Calculated properties

initially clean Al(100) surface with O at a coverage of 6.3 × 10¹⁴ cm⁻², recoil ejection of O from the surface, topmost O, bonded to 3 Al atoms of the slab, initial velocity along the outward normal, 1.27 nm² supercell, T = 0 K by r2SCAN -> mean length of its O-Al bonds to the surface before the kick 1.87 Å, q_Bader of the kicked O (before the kick) -1.72 e, mean Bader charge on the bonded Al neighbors before the kick 1.79 e